Simulation summary

r²SCAN gives the point defect Zn_Mn in tetragonal intermetallic MnFePd3Ni3 in P4mm, #99 (substitution level 1/4) (remark: doubtful: it includes the strain energy of another functional's geometry) an energy of substitution of 0.2 eV.
MACE-MPA-0 (machine-learned potential) predicts that Bi substituting for Sn in Cu2CdSnS2Se2 in Fmm2 (1 in 4) has an energy of substitution of 0.8 eV.